Simulation summary

Calculations on rhombohedral scandium aluminate (ScAlO3) in R3c with DFT (LDA) yield a total magnetic moment per atom of 0.00 μB per atom. Calculations on tetragonal RbSr3N8 in P4/nmm with r2SCAN+rVV10 yield a max. atomic moment of 0.26 μ_B, a saturation magnetization of 0.00 T and an absolute spin polarisation at the Fermi level of 0.00 %. Calculations on orthorhombic Gd2Th2UO10 in Immm with DFT (r2SCAN) yield a total magnetic moment per atom of 0.00 μB per atom. With DFT (r2SCAN), we obtain for cubic copper(I) vanadate (Cu3VO4) in P-43n a mean atomic volume of 10.8 A^3/atom. With DFT (r2SCAN), we obtain for cubic KTlSn2O3 in P2_13 a calculated density of 5.81 g/cm³ and an E_coh of 3.87 eV/atom. Calculations on hexagonal Al3SbTe3 in P6_3mc with r2SCAN+rVV10 yield a calculated density of 4.48 g/cm³ and an E_coh of 3.46 eV/atom. With r2SCAN+rVV10, we obtain for tetragonal Cs2NaTaTe4 in I-42m a G of 7 GPa and a Young modulus of 18 GPa. With DFT (r2SCAN), we obtain for the (22-1) surface of Li8Th3ZrTe12 in C2 a surface energy σ of 0.35 J/m^2.